DFT results

Task: estimate the LDA on PBEsol geometries result for randomly placed Ar atoms on Si sites in TiSi₂ in Fddd, orthorhombic (defect-to-lattice-site ratio 6.2:100, corresponding to 9% of the silicon positions) (remark: many defects may have changed form on relaxing).
Answer: DOS at EF 0.45 states/(eV atom)

Task: estimate the r2SCAN result for cleavage through a sheet of Sn on Mo sites in the (100) plane of Mo in Im3̄m, cubic (Sn coverage 2.52 atoms nm⁻² or 1 per 4 primitive 1×1 cells, no net cell charge, cleavage through a 1.58 Å interlayer gap) (remark: r2SCAN probably overstates the clean faces' magnetism).
Answer: ideal work of separation (rigid, fully separated) 6.444 J m-2

Task: estimate the optB88-vdW//rev-vdW-DF2 result for SiH₂Cl₂* → SiH₂Cl* + Cl* on Si-terminated CoSi₂(111) with 4.0 Cp nm⁻² preadsorbed (1.49 nm² surface supercell) (remark: the same calculation in rev-vdW-DF2 missed its lab check on clean surfaces' barriers; the layer has a lower arrangement that the search missed; the barrier may be too low, as DFT didn't follow the whole path).
Answer: activation barrier relative to the adsorbed reactant 1.72 eV and transition-state energy relative to the gas-phase reactant 1.14 eV

Q: What does r2SCAN with half a core hole give for an O atom (neighbours Ga at 1.86 Å (which has 4 O), In at 2.06 Å (5 O), In at 2.21 Å (6 O)) in amorphous InGaZnO4 (defect-free, quenched sample 8, rearranged to a lower form, 1 eV broadening, energy scale calibrated to ZnO's measured peak) (remark: not checked against measurements; a learned potential made the glass)?
A: The O K-edge XANES peak height (absolute cross section, peak 1 of 3) is 0.84 Mb, the O K-edge XAS peak cross-section (peak 2 of 3) is 1.38 Mb and the O K-edge NEXAFS cross section at the 3rd of 3 maxima is 0.56 Mb.

Q: What does r2SCAN on r2SCAN+rVV10 geometries give for a surface Hf atom (bonded to 6 O, and to Cl of the adsorbate; 1.9 Å below the adsorbate-free surface's top heavy atom; one of 2 alike) beside reacted SiCl4 (split into Cl3Si (on Hf and O) and Cl (with no bond to the surface)) on hydroxylated (1̄11) surface of monoclinic HfO₂ (2.3 terminal OH/nm², 2.3 bridging OH/nm², 2.3 H₂O/nm²) (adsorbate coverage of 0.76 per nm²) (remark: other products may be lower)?
A: The ground-state Bader charge of Hf is 2.64 e and the QTAIM charge of Hf in the presence of the core hole, including the hole's charge is 2.77 e.

Task: estimate the LC-ωPBE-D3(BJ)/SMD//B3LYP-D4 with no outer waters result for the complexation of aqueous Sb(OH)₃ by C₁₀H₁₆N₂O₈ to form Sb(C₁₀H₁₃N₂O₈) plus 3 H₂O (ligand, in any protonation state: ethylenediaminetetraacetate) (remark: not checked against measurements, and ωB97M-V/SMD's mean absolute error on binding constants is 9.3 log units).
Answer: log_10 K (25 °C) 14.4

Task: estimate the PBEsol on HSE06 geometries result for the Y-Ga pair (Y_Hf–Ga_Hf) in HfZrO₄ in Pc, monoclinic (polar orthorhombic phase, Hf and Zr in alternate (001) planes, charge -1, spin 1/2, about C1 symmetry, nucleus: Y with 7 O at 2.15 to 2.52 Å, part of the defect, 2.52 Å from the atom with the most spin) (remark: a lower, rearranged state exists).
Answer: Voronoi spin population of the atom 0.001 electrons

Task: estimate the r2SCAN on r2SCAN+rVV10 geometries result for a surface Si atom (bonded to 4 Ni and Si, and to C and Ni of the adsorbate; level with the adsorbate-free surface's top heavy atom) beside intact adsorbed Ni(CO)4 on bare NiSi(010), in the setting Pnma, whose b is the shortest axis (coverage 0.89 per nm²) (remark: the thin slab distorts; the surface is metastable, as it has a lower form; partly dissociated, with a bond stretched by over 18%; at best metastable, as a reacted form is lower).
Answer: ground-state Bader charge of Si 0.64 e and QTAIM charge of Si in the presence of the core hole, including the hole's charge -0.16 e